## methylated amorphous SiO₂ with 2.8 Si-CH₃/nm² and 1.4 OH/nm² (model of SiOCH), reaction OH* + APTES → C9H22NO3Si* + H2O (APTES = (3-aminopropyl)triethoxysilane), 1.45 nm² periodic slab, gas held at 10 Pa
transition-state theory on HSE06-D3(BJ)//r2SCAN+rVV10 results
remark: r2SCAN+rVV10 missed its lab check on sticking probabilities; one patch of a glass that a learned potential made; the slab may have a lower form; with estimated vibrations
log k (base 10, k in s⁻¹) for the surface reaction from the adsorbed state at 250 °C: -4.9